DFT results

IrSi (space group Pnma), indium diffusion by exchange with a vacancy, on Si's site, paired with a vacancy of Si, axes b < a < c by RPBE on r²SCAN geometries (remark: not checked against measurements; an upper bound; activation energies built on it missed their lab check) -> diffusion barrier along [010] 1.39 eV, upper-bound migration barrier for diffusion in the (001) plane 2.23 eV, E_m (3D), upper bound 2.41 eV, highest saddle-point energy for solute jumps, relative to the most stable solute–vacancy pair 0.58 eV
AlV2C (space group P6_3/mmc), potassium diffusion by exchange with a vacancy, on Al's site, paired with a vacancy of Al by RPBE on r²SCAN geometries (remark: not checked against measurements; activation energies built on it missed their lab check) -> activation energy for migration within the (001) plane 1.09 eV, highest saddle-point energy for solute jumps, relative to the most stable solute–vacancy pair 1.09 eV
Al3Ni2 (space group P-3m1), antimony diffusion by exchange with a vacancy, on Al's site, paired with a vacancy of Al by DFT-r2SCAN (remark: not checked against measurements; an upper bound; activation energies built on it missed their lab check) -> activation energy for migration within the (001) plane 1.41 eV, E_m (3D), upper bound 1.94 eV, highest saddle-point energy for solute jumps, relative to the most stable solute–vacancy pair 1.20 eV
diffusion of the pair of substitutional Al and a vacancy on Si sites in bulk MnP-type NiSi by DFT-PBEsol (remark: not checked against measurements) -> migration energy barrier 1.53 eV
migration of O vacancies along the (120) twin boundary in the monoclinic phase of HfO2, charge +2 by DFT-r2SCAN (remark: this method missed its lab check; no finite-size charge correction) -> migration energy barrier in the [001] direction 0.86 eV, in-plane migration barrier perpendicular to [001] 1.12 eV, excess migration barrier over bulk for the easiest direction 0.05 eV
ZrSi2 (space group Cmcm), iridium diffusion by exchange with a vacancy, on Si's site, paired with a vacancy of Si, axes c < a < b by RPBE on r²SCAN geometries (remark: not checked against measurements; activation energies built on it missed their lab check) -> diffusion barrier along [001] 1.42 eV, upper-bound migration barrier for diffusion in the (010) plane 1.46 eV, E_m (3D), upper bound 1.74 eV, highest saddle-point energy for solute jumps, relative to the most stable solute–vacancy pair 1.42 eV
AlIr (space group Pm-3m), antimony diffusion by exchange with a vacancy, on Al's site, paired with a vacancy of Al by RPBE on r²SCAN geometries (remark: not checked against measurements; an upper bound; activation energies built on it missed their lab check) -> activation energy for migration in three dimensions 1.90 eV, highest saddle-point energy for solute jumps, relative to the most stable solute–vacancy pair 1.55 eV
diffusion of the pair of substitutional Ag and a vacancy on Si sites in bulk C11b MoSi2 by DFT-PBEsol (remark: not checked against measurements) -> migration energy barrier 0.80 eV
Al2Pt (space group Fm-3m), lithium diffusion by exchange with a vacancy, on Al's site, paired with a vacancy of Al by PBEsol on r²SCAN geometries (remark: not checked against measurements; activation energies built on it missed their lab check) -> activation energy for migration in three dimensions 0.90 eV, highest saddle-point energy for solute jumps, relative to the most stable solute–vacancy pair 0.22 eV
sinoite (Si2N2O), Hf_i diffusion, path: the lowest for long-range travel along one line, charge +2 by DFT-r2SCAN (remark: not checked against measurements) -> E_m 1.24 eV, ΔV_m (> 0 if the migration barrier rises under compression) 3.8 Å^3
diffusion of the Ru self-interstitial along the coincidence interface of RuAl(110) with O-terminated α-quartz SiO2(0001), matched at 10:6 surface cells, rotated by 0°, SiO2 strained by 1.1% and -1% by RPBE (remark: the same calculation in r2SCAN missed its lab check; an idealized interface; the defect's lowest form includes an antisite, and might come apart; a path might leave an antisite behind; not relaxed in its magnetic state; the interface was relaxed in a higher electronic state) -> migration energy barrier in the [001] direction 2.05 eV, migration energy barrier in the [1-10] direction 2.05 eV, excess migration barrier over bulk for the easiest direction 1.99 eV, migration barrier in the easiest direction minus the bulk's, plus the segregation energy -1.98 eV
Ni3Si (space group Pm-3m), osmium diffusion by exchange with a vacancy, on Ni's site, paired with a vacancy of Ni by RPBE on r²SCAN geometries (remark: not checked against measurements; activation energies built on it missed their lab check) -> activation energy for migration in three dimensions 1.28 eV, highest saddle-point energy for solute jumps, relative to the most stable solute–vacancy pair 1.28 eV